Task: estimate the r2SCAN on r2SCAN+rVV10 geometries result for a surface Al atom (bonded to 6 Ni and 2 Al, and to N of the adsorbate; 0.2 Å above the adsorbate-free surface's top heavy atom) beside intact adsorbed EtNH2 on clean NiAl(110) surface (adsorbed at an areal density of 1.08/nm²).
Answer: ground-state Bader charge of Al 1.77 e and Al Bader charge (core-hole state, incl. hole charge) 0.35 e

Q: What does r2SCAN on r2SCAN+rVV10 geometries give for a surface Al atom (bonded to 3 N, and to N of the adsorbate; 0.1 Å above the adsorbate-free surface's top heavy atom) beside intact adsorbed SiMe3(NHSiMe3) on clean AlN(101̄0) surface (adsorbed at an areal density of 0.59/nm²) (remark: at best metastable, as a reacted form is lower)?
A: The ground-state Bader charge of Al is 2.40 e and the Al Bader charge (core-hole state, incl. hole charge) is 2.64 e.

Task: estimate the r2SCAN on r2SCAN+rVV10 geometries result for a surface Al atom (bonded to 7 Al, and to C of the adsorbate; 0.2 Å above the adsorbate-free surface's top heavy atom) beside intact adsorbed CO2 on bare Al(111) (coverage 0.91 per nm²) (remark: at best metastable, as a reacted form is lower).
Answer: ground-state Bader charge of Al 0.69 e and Al Bader charge (core-hole state, incl. hole charge) -0.62 e